r²SCAN gives the Ti→W substitution at the coincident-site-lattice interface of C54 TiSi₂(001) and TaN(0001) (WC type, Ta-terminated) (substituting on the most compressed Ti site, one solute atom per 1.38 nm², matched at 7:19 surface cells, rotated by 4.2°, TaN strained by -1.2% and -1.8%, with a the shortest axis and c the longest) (remark: not checked against measurements; an idealized interface, with no sites tried inside the TaN; the host has moments that may be an artifact) a segregation energy from substitutional solution in the TiSi₂ bulk (negative when the solute is bound) of -0.04 eV.
r²SCAN gives Ti-site Co at the (131) twin boundary in the C54 phase of TiSi₂ (one solute atom per 0.73 nm², substituted for Ti lying 0.4 Å from the boundary plane, a and c taken as the shortest and longest axes) (remark: not checked against measurements) a segregation energy from substitutional solution in the TiSi₂ bulk (negative when the solute is bound) of 0.02 eV.